DFT (PBEsol) gives Al3Sc (Pm-3m, #221) (L1_2 structure, equibiaxial tension in the (100) plane with equal in-plane strains, free along the normal) (remark: past the first instability in r2SCAN) a true stress averaged over the two in-plane directions at ε_biax = 9% of 11.3 GPa, a true stress averaged over the two in-plane directions at ε_biax = 9.6% of 11.4 GPa, a true stress averaged over the two in-plane directions at ε_biax = 10% of 11.4 GPa, a true stress averaged over the two in-plane directions at ε_biax = 10.2% of 11.3 GPa, a true stress averaged over the two in-plane directions at ε_biax = 10.5% of 10.8 GPa and a true stress averaged over the two in-plane directions at ε_biax = 11% of 9.12 GPa.